{"formula": "the reaction CHCHC(CHC)CHC* → CCHC(CHC)CHC* + H* on Co(0001)", "xc": "harmonic transition-state theory on rev-vdW-DF2", "remark": "this method missed its lab check on barriers", "log10 of the forward rate constant in s⁻¹ (200 °C)": 8.7, "log10 of the forward rate constant in s⁻¹ (300 °C)": 9.5, "log10 of the forward rate constant in s⁻¹ (400 °C)": 10.1, "log10 of the backward rate constant in s⁻¹ (300 °C, per site at unit coverages)": 9.0}
{"formula": "amorphous In-Ga-O with In:Ga = 1:5", "case": "O vacancy (charge +1; the missing O was bonded to 3 Ga; nearest metals Ga at 1.8 Å, Ga at 2.2 Å, Ga at 2.4 Å, Ga at 3.4 Å and Ga at 3.5 Å)", "xc": "HSE06 on r2SCAN geometries", "remark": "not checked against measurements; a learned potential made the glass; this form is never the stable one in HSE06", "standard deviation of the whole ESR pattern from In, Ga and H hyperfine splittings [mT]": 53.5, "standard deviation of the whole ESR pattern from In, Ga and H hyperfine splittings (without the nucleus that adds most) [mT]": 28.2, "participation ratio of the spin (as a share of a cell of about 180 atoms)": 0.038}
{"formula": "gaseous ZnCl(OSiMe3)", "xc": "PBE0-D3(BJ)", "Zn-Cl distance (centre to ligand) [Å]": 2.063, "Zn-O distance (centre to ligand) [Å]": 1.740, "intrinsic atomic orbital charge on the central Zn [e]": 1.40, "Bader charge on the central Zn [e]": 1.19}
{"formula": "gas-phase dissociative electron attachment e⁻ + InCl(OMe) → In(OMe) + Cl⁻", "xc": "r2SCAN-D4//ωB97X-D3(BJ)", "remark": "not checked against measurements", "thermochemical threshold energy at 0 K [eV]": -1.34}
{"formula": "alpha-Al2O3", "sg": "R-3c", "case": "Ge on Al's site next to a vacancy of O, charge 0, spin 1/2, about C1 symmetry, nucleus: O with 3 Al at 1.81 to 1.92 Å, 2.31 Å from the atom with the most spin", "xc": "PBEsol on HSE06 geometries", "isotropic ¹⁷O hyperfine coupling a [MHz]": -25.4, "axial ¹⁷O hyperfine coupling b (A∥ = a + 2b) [MHz]": -5.84, "quadrupole coupling eQVzz/h of ¹⁷O [MHz]": 2.47, "net spin on the atom (in its Voronoi cell) [electrons]": 0.039}
{"formula": "beryllium–indium neutral-atom pair in isolation", "case": "lowest state found, referenced to the free atoms", "xc": "scalar-relativistic CCSD(T)", "remark": "not checked against measurements", "interaction energy (0.9 Å apart) [eV]": 62.57, "interaction energy (1 Å apart) [eV]": 41.02, "interaction energy (1.1 Å apart) [eV]": 27.74, "interaction energy (1.2 Å apart) [eV]": 19.17, "interaction energy (1.3 Å apart) [eV]": 13.38, "interaction energy (1.4 Å apart) [eV]": 9.389}
{"formula": "adsorbate-free Ru(0001)", "case": "F atom (bonded to Ta; F-Ta 1.88 Å) of intact adsorbed TaF5, adsorption density 0.99 nm⁻²", "xc": "RPBE ΔSCF on r2SCAN+rVV10 geometries", "remark": "not checked against measurements; a charge-transfer final state, so the main line may lie higher", "core-level F 1s binding-energy shift (relative to F bonded to Ta in gaseous TaF5, 1.84 Å from its heavy neighbour, after adding the adsorbate-free surface's work function) [eV]": -4.32}
{"formula": "an isolated pair of neutral Nb and Os atoms", "case": "lowest electronic state found, classical scattering by the repulsive part of the potential, by centre-of-mass energy", "xc": "scalar-relativistic CCSD(T)", "remark": "not checked against measurements; less sure, as one determinant describes the pair poorly", "momentum-transfer cross section (at 100 eV) [Å²]": 4.69, "momentum-transfer cross section (at 300 eV) [Å²]": 3.23, "momentum-transfer cross section (at 1000 eV) [Å²]": 1.93, "momentum-transfer cross section (at 3000 eV) [Å²]": 1.08}